Calculated properties

1. SnF₄ (001), reaction SnBr3* + F* → Sn vacancy + SnFBr3(g) at a top Sn atom (originally bonded to 6 F), lateral cell area of 1.65 nm²: ωB97M-V//r2SCAN+rVV10 (remark: not checked against measurements; a state may be metastable) energy change on desorption of the etch product 2.07 eV
2. bare α-Fe2O3(01-12), reaction Fe(hfac)3* + 3 H* (on O) → Fe vacancy holding 3 H + Fe(hfac)3(g) at a top Fe atom (originally bonded to 5 O), 1.35 nm² cell: r2SCAN+rVV10 (remark: not checked against measurements; a state may be metastable; another spin state is close in energy; crowded by its periodic images) energy change on desorption of the etch product 3.73 eV
3. FeF₃(011̄2) slab at its fivefold-coordinated site, reaction FeCl3* → Fe vacancy + FeCl3(g) at a top Fe atom (originally bonded to 5 F), lateral cell area of 1.33 nm²: ωB97M-V//r2SCAN+rVV10 (remark: not checked against measurements; a state may be metastable) energy change on desorption of the etch product 2.77 eV